Computed values

| Crystal | Space group | System | Method | Remark | Electron affinity χ [eV] |
|---|---|---|---|---|---|
| monoclinic MgY2Te4 | C2/m | (001) face, 13.1 Å slab | r²SCAN | - | 4.45 |
| trigonal ordered Cs0.5Rb0.5ZnP | P-3m1 | (11-20) face, 10.2 Å slab | HSE | - | 1.87 |
| monoclinic Hf2PtSe4Te2 | Cm | 2D slab, 2-layer-thick film | rVV10 | doubtful | 4.74 |
| orthorhombic ordered In0.6Al0.4P0.6As0.4 | Imm2 | (100) face, 8.2 Å slab | GGA-PBEsol | - | 4.13 |
| cubic ordered Mg2Si0.25Sn0.75 | Pm-3m | (111) face, 7.7 Å slab | GGA-PBEsol | - | 3.11 |
| rhombohedral ordered Cd0.2Zn0.8S0.4Se0.6 | R3m | (11-20) face, 4.0 Å slab | HISS | - | 3.10 |
| orthorhombic CoTeO3 | Pnma | (001) face, 5.3 Å slab | HISS | not the ground state | 2.40 |
| orthorhombic SbAsTe3 | Pnma | 2D slab, 2-layer-thick film | rVV10 | - | 4.38 |